Simulation summary

- Au3Lu deposited on alumina: DFT-r2SCAN (remark: a learned potential made the glass) vacuum work function of the separated metal slab 3.77 eV, W_sep (unrelaxed) 1.59 J/m²
- Ir3Nb on amorphous ZrO2: DFT-r2SCAN (remark: a learned potential made the glass) vacuum work function of the separated metal slab 4.45 eV, W_sep (unrelaxed) 2.78 J/m²
- Sb3Ru deposited on zirconia: DFT-r2SCAN (remark: a learned potential made the glass) vacuum work function of the separated metal slab 4.51 eV, W_sep (unrelaxed) 0.249 J/m²